PBEsol gives Tl2HSBr (space group P21/m) (+2% uniaxial strain along [100], other dimensions held) a static dielectric constant ε0 of 30.9.
r²SCAN gives Sc4S2TeSeH4 (space group C2/m, #12) (remark: doubtful) a static dielectric constant ε0 of 23.9.
PBEsol gives Mg3BeTe4 (space group I-42m, #121) a static dielectric constant ε0 of 8.4.
r²SCAN gives PtPd2Cs2Se4 (space group Fmmm, #69) (-0.75% (010) biaxial strain) a static dielectric constant ε0 of 9.3.
r²SCAN predicts that Al2NaS3I (space group Cm, #8) (-2.25% (001) biaxial strain) has a static dielectric constant ε0 of 6.4.
PBEsol predicts that PbSrBa2Se4 (space group P2/m, #10) (+2.25% (001) biaxial strain) has a static dielectric constant ε0 of 23.1.
r²SCAN gives NbK3S4 (space group I-43m, #217) a static dielectric constant ε0 of 9.5.
PBEsol predicts that TaCsTeO6 (space group P312, #149) has a static dielectric constant ε0 of 9.5.
PBEsol gives AuSbO2 (space group P21/m) a static dielectric constant ε0 of 21.7.
In the lab, BN (phase not stated) shows a static permittivity of 7.1. r²SCAN predicts that boron nitride (BN) (space group R3m, #160) has a static dielectric constant ε0 of 6.9.
PBEsol gives Cu2MgSiS2TeSe (space group P1, #1) (remark: doubtful) a static dielectric constant ε0 of 10.8.
In experiments on NH4Cl (solid, Pm-3m), the static permittivity is 6.9. r2SCAN+D4 gives ammonium chloride phase III a static dielectric constant ε0 of 6.4.